Q: What does HSE06+D3(BJ) give for triclinic C$_{11}$H$_{20}$N$_2$O$_3$ (P1) (at 4 GPa)?
A: The calculated band-gap energy is 6.35 eV.

Task: estimate the DFT-HSE06 result for Ba3Mn2S6 (I4/mmm) (spins alternating (110) planes).
Answer: calculated band-gap energy 0.00 eV

Task: estimate the EV93 result for tetragonal Ga$_2$S$_2$Te (I4$_1$md) (-3% biaxial strain in the (110) plane, other dimensions held).
Answer: calculated band-gap energy 2.41 eV

Task: estimate the HSE06+D3 result for monoclinic C$_3$IN (P2$_1$/m) (on the lattice of C3BrN).
Answer: calculated band-gap energy 4.08 eV

Task: estimate the evGW@r2SCAN result for trigonal ordered Si$_{0.5}$Sn$_{0.5}$ (P$\bar{3}$m1) (-1% uniaxial strain along [11-20]) (remark: doubtful).
Answer: calculated band-gap energy 0.69 eV

Task: estimate the GW (G0W0 from HSE06) result for rhombohedral AlLaP$_2$O$_6$ (R$\bar{3}$m) (at 15 GPa).
Answer: calculated band-gap energy 5.21 eV

Q: What does r2SCAN50 give for InGa7Te3Se5 (P3m1)?
A: The calculated band-gap energy is 3.30 eV.

Task: estimate the DFT-HSE06 result for TaGe2 (P4/nmm).
Answer: calculated band-gap energy 0.00 eV
When TaGe2 (C40, P6222) is measured, the band gap is 0 eV (a metal, no gap).